Task: estimate the DFT (r2SCAN) result for the 1/6⟨2-203⟩ Frank–Shockley partial in hexagonal GaN (P6₃mc) (Burgers vector 1/6⟨2-203⟩, line along ⟨11-20⟩, fault plane (0001), core structure: 5/7 ring, with every atom fourfold, dipole array with cores 16 Å apart) (remark: not checked against measurements).
Answer: smallest Ga-N bond distance at the Ga core 1.85 angstrom, largest Ga–N bond distance at the Ga core 2.20 angstrom and d(Ga-Ga) at the Ga core 2.28 angstrom